DFT results

## titanium-doped ZrO2 in the polar Pca2_1 phase, Ti on 6.25% of cation sites, one Zr30Ti2O64 quasi-random supercell as a single-domain (111) film, equibiaxial strain of 0%, Voigt axes set with 1 on the long axis and 3 on the polarization vector counted from the fluorite structure
r2SCAN meta-GGA results
remark: not checked against measurements
stiffness tensor element c11: 280 GPa
stiffness tensor element c22: 363 GPa
stiffness tensor element c33: 363 GPa
stiffness tensor element c23: 109 GPa
stiffness tensor element c13: 67 GPa
stiffness tensor element c12: 95 GPa

## wurtzite-type GaN with boron substituted on 16.7% of the cation sites, (0001) growth plane, -3% biaxial strain, one quasi-random Ga40B8N48 simulation cell, free of domain walls
DFT (PBEsol) results
remark: not checked against measurements
stiffness tensor element c11: 447 GPa
stiffness tensor element c12: 185 GPa
stiffness tensor element c13: 110 GPa
stiffness tensor element c33: 444 GPa
stiffness tensor element c44: 98 GPa

## tellurium-doped HfO2 in the polar Pca2_1 phase, Te on 6.25% of cation sites, zero stress, single Hf30Te2O64 SQS, single domain, axis 1 ∥ long axis, axis 3 ∥ P (fluorite reference)
DFT-LDA results
remark: not checked against measurements
stiffness tensor element c11: 410 GPa
stiffness tensor element c22: 399 GPa
stiffness tensor element c33: 388 GPa
stiffness tensor element c23: 138 GPa
stiffness tensor element c13: 134 GPa
stiffness tensor element c12: 169 GPa

## polar orthorhombic (Pca21) HfO2 with Gd on 12.5% of the cation sites, Si on 6.25% of the cation sites and compensating vacancies on 3.12% of the O sites, stress-free, one quasi-random Hf26Gd4Si2O62 cell, single domain, axis 1 the long one and 3 along the polarization as counted from fluorite
r2SCAN meta-GGA results
remark: not checked against measurements; the polar phase is strongly distorted
stiffness tensor element c11: 216 GPa
stiffness tensor element c22: 340 GPa
stiffness tensor element c33: 319 GPa
stiffness tensor element c23: 103 GPa
stiffness tensor element c13: 74 GPa
stiffness tensor element c12: 88 GPa

## titanium-doped HfO2 in the polar Pca2_1 phase, Ti on 12.5% of cation sites, one Hf28Ti4O64 quasi-random supercell as a single-domain (111) film, equibiaxial strain of +2%, Voigt axes set with 1 on the long axis and 3 on the polarization vector counted from the fluorite structure
DFT-LDA results
remark: not checked against measurements
stiffness tensor element c11: 217 GPa
stiffness tensor element c22: 360 GPa
stiffness tensor element c33: 355 GPa
stiffness tensor element c23: 91 GPa
stiffness tensor element c13: 31 GPa
stiffness tensor element c12: 62 GPa

## polar orthorhombic Hf0.5Zr0.5O2 (space group 29) with cation-site Ga at 18.8% and compensating O vacancies on 4.69% of the O sublattice, zero stress, single Hf13Zr13Ga6O61 SQS, single domain, axis 1 ∥ long axis, axis 3 ∥ P (fluorite reference)
r2SCAN meta-GGA results
remark: not checked against measurements
stiffness tensor element c11: 270 GPa
stiffness tensor element c22: 336 GPa
stiffness tensor element c33: 322 GPa
stiffness tensor element c23: 111 GPa
stiffness tensor element c13: 78 GPa
stiffness tensor element c12: 114 GPa

## wurtzite-type Al0.75Sc0.25N with calcium substituted on 2.08% and hafnium on 2.08% of the cation sites, cell and ions relaxed to zero stress, one Al34Sc12HfCaN48 SQS cell, single ferroelectric domain
r2SCAN+rVV10 results
remark: not checked against measurements
stiffness tensor element c11: 317 GPa
stiffness tensor element c12: 146 GPa
stiffness tensor element c13: 129 GPa
stiffness tensor element c33: 242 GPa
stiffness tensor element c44: 101 GPa

## HfO2:(La,Ta) in the polar Pca2₁ phase, on 6.25% and 6.25% of cation sites respectively, one Hf28La2Ta2O64 quasi-random supercell as a single-domain (001) film, equibiaxial strain of 0%, Voigt axes set with 1 on the long axis and 3 on the polarization vector counted from the fluorite structure
r2SCAN+rVV10 results
remark: not checked against measurements
stiffness tensor element c11: 372 GPa
stiffness tensor element c22: 401 GPa
stiffness tensor element c33: 382 GPa
stiffness tensor element c23: 136 GPa
stiffness tensor element c13: 113 GPa
stiffness tensor element c12: 149 GPa

## polar orthorhombic (Pca21) ZrO2 with In on 6.25% of the cation sites and compensating vacancies on 1.56% of the O sites, (111) film at -2% biaxial strain, one quasi-random Zr30In2O63 cell, single domain, axis 1 the long one and 3 along the polarization as counted from fluorite
DFT (PBEsol) results
remark: not checked against measurements
stiffness tensor element c11: 384 GPa
stiffness tensor element c22: 377 GPa
stiffness tensor element c33: 370 GPa
stiffness tensor element c23: 135 GPa
stiffness tensor element c13: 133 GPa
stiffness tensor element c12: 167 GPa

## Zn/O co-substituted wurtzite Al0.67Sc0.33N (4.17% of cation sites Zn, 4.17% of anion sites O), cell and ions relaxed to zero stress, one Al30Sc16Zn2N46O2 SQS cell, single ferroelectric domain
DFT-LDA results
remark: not checked against measurements
stiffness tensor element c11: 305 GPa
stiffness tensor element c12: 163 GPa
stiffness tensor element c13: 139 GPa
stiffness tensor element c33: 172 GPa
stiffness tensor element c44: 102 GPa

## wurtzite-type ZnO with sodium substituted on 8.33% and indium on 8.33% of the cation sites, cell and ions relaxed to zero stress, one Zn40Na4In4O48 SQS cell, single ferroelectric domain
r2SCAN+rVV10 results
remark: not checked against measurements
stiffness tensor element c11: 187 GPa
stiffness tensor element c12: 120 GPa
stiffness tensor element c13: 106 GPa
stiffness tensor element c33: 174 GPa
stiffness tensor element c44: 34 GPa

## wurtzite-type Al0.83Sc0.17N with lutetium substituted on 12.5% of the cation sites, cell and ions relaxed to zero stress, one Al34Sc8Lu6N48 SQS cell, single ferroelectric domain
HSE06 hybrid DFT results
remark: not checked against measurements
stiffness tensor element c11: 305 GPa
stiffness tensor element c12: 147 GPa
stiffness tensor element c13: 129 GPa
stiffness tensor element c33: 227 GPa
stiffness tensor element c44: 102 GPa

## polar orthorhombic (Pca21) ZrO2 with Gd on 12.5% of the cation sites and compensating vacancies on 3.12% of the O sites, stress-free, one quasi-random Zr28Gd4O62 cell, single domain, axis 1 the long one and 3 along the polarization as counted from fluorite
r2SCAN meta-GGA results
remark: not checked against measurements; a more distorted form of the stress-free polar phase is lower
stiffness tensor element c11: 321 GPa
stiffness tensor element c22: 356 GPa
stiffness tensor element c33: 370 GPa
stiffness tensor element c23: 131 GPa
stiffness tensor element c13: 111 GPa
stiffness tensor element c12: 133 GPa

## GaN (wurtzite), film orientation (0001), biaxial strain 0%, domain state: single
DFT-LDA results
remark: not checked against measurements
stiffness tensor element c11: 366 GPa
stiffness tensor element c12: 138 GPa
stiffness tensor element c13: 100 GPa
stiffness tensor element c33: 409 GPa
stiffness tensor element c44: 96 GPa

## polar orthorhombic ZrO2 (space group 29) with cation-site Mg at 3.12% and compensating O vacancies on 1.56% of the O sublattice, zero stress, single Zr31MgO63 SQS, single domain, axis 1 ∥ long axis, axis 3 ∥ P (fluorite reference)
r2SCAN meta-GGA results
remark: not checked against measurements
stiffness tensor element c11: 334 GPa
stiffness tensor element c22: 374 GPa
stiffness tensor element c33: 377 GPa
stiffness tensor element c23: 123 GPa
stiffness tensor element c13: 98 GPa
stiffness tensor element c12: 127 GPa

## polar orthorhombic (Pca21) ZrO2 with Y on 6.25% of the cation sites and compensating vacancies on 1.56% of the O sites, with the dopants filling adjacent cation planes in turn, normal to the polar phase's b axis, stress-free, Zr30Y2O63 cell, single domain, axis 1 the long one and 3 along the polarization as counted from fluorite
DFT (PBEsol) results
remark: not checked against measurements
stiffness tensor element c11: 349 GPa
stiffness tensor element c22: 360 GPa
stiffness tensor element c33: 353 GPa
stiffness tensor element c23: 121 GPa
stiffness tensor element c13: 110 GPa
stiffness tensor element c12: 141 GPa